{"formula": "tetragonal CeIrIn₅", "sg": "P4/mmm", "xc": "PBEsol+SOC", "density of states within about 0.4 eV of the Fermi energy [states/eV per atom]": 1.093, "maximum local spin moment [μ_B]": 0.515, "maximum absolute m_orb over all atomic sites [μ_B]": 0.368}
{"formula": "β-TcCl₃", "case": "neutral Cl vacancy defect (site 2 of 2), 32-site supercell", "xc": "r²SCAN+rVV10", "density of states within about 0.4 eV of the Fermi energy [states/eV per atom]": 0.657}
{"formula": "trigonal Au₄In₃Sn₃", "sg": "P3m1", "case": "Pt substituting for Au (site 4 of 4), x_Pt = 25%", "xc": "BEEF-vdW", "density of states within about 0.4 eV of the Fermi energy [states/eV per atom]": 0.404}
{"formula": "MgY4In3", "sg": "I4/mmm", "case": "(100) surface, 10.5 Å film", "xc": "hybrid DFT (HSE06)", "calculated band gap Eg [eV]": 0.00}
{"formula": "monoclinic Tl₅Br₄I", "sg": "C2/m", "xc": "hybrid DFT (HSE06)", "unit-cell parameter a [Å]": 16.00, "b-axis lattice constant [Å]": 4.826, "lattice parameter c [Å]": 11.83, "ρ [g/cm^3]": 6.134, "mean nearest-neighbour (NN) spacing [Å]": 3.381, "angle between the a and c axes of the conventional cell [degrees]": 119.5}
{"formula": "rhombohedral ScGeBiTe₄", "sg": "R3m", "case": "ultrathin sheet, 1-layer slab", "xc": "rev-vdW-DF2", "harmonic average of the effective mass of holes over crystal directions [m0]": 0.410}
{"formula": "tetragonal Ti₄CoZn₃", "sg": "P4/mmm", "case": "(1 1 0) facet, slab thickness = 8.5 Å", "xc": "HSEsol", "remark": "doubtful: it includes the strain energy of another functional's geometry", "surface energy σ [J/m²]": 1.47}
{"formula": "rhombohedral Ge₂O₃", "sg": "R3̄", "xc": "r²SCAN+rVV10", "ΔHf [eV/atom]": -1.65}
{"formula": "tetragonal InGa₄Sb₅", "sg": "I4̄", "case": "(1 0 0) facet, slab thickness = 4.9 Å", "xc": "HISS+SOC", "calculated band gap Eg [eV]": 0.57}
{"formula": "trigonal Sr₆Pt₂Au", "sg": "P3̄1m", "case": "(112̄0) facet, slab thickness = 11.1 Å", "xc": "r²SCAN+rVV10", "work function [eV]": 2.68}
{"formula": "Ti3Ta2Al2C3", "sg": "R3m", "case": "neutral Ti vacancy (site 2 of 3), 40-atom cell, from the pure elements", "xc": "DFT (PBEsol)", "energy of formation [eV]": 5.10}
{"formula": "CsRbH2BrCl3", "sg": "C2", "xc": "hybrid DFT (HSE06)", "Debye temperature from elastic constants [K]": 135.0}
{"formula": "trigonal Pt₂In₃", "sg": "P3̄m1", "case": "Ir substituting for In (6-fold site), 1 of 18 replaced", "xc": "OFR2", "remark": "doubtful: it includes the strain energy of another functional's geometry", "energy of substitution [eV]": 2.19}
{"formula": "trigonal Mg₆PtAg₂", "sg": "P3̄m1", "case": "(101̄1) facet, slab thickness = 11.0 Å", "xc": "WC", "density of states within about 0.2 eV of the Fermi energy [states/eV per atom]": 0.421}
{"formula": "hexagonal Co₂Sn₃", "sg": "P6₃/mmc", "case": "(0001) facet, slab thickness = 18.9 Å", "xc": "HISS", "calculated band gap Eg [eV]": 0.00}
{"formula": "tetragonal LaPd₉In₂", "sg": "P4/mmm", "case": "Ga substituting for In, 1 of 4 replaced", "xc": "DFT (PBEsol)", "energy of substitution [eV]": -0.02}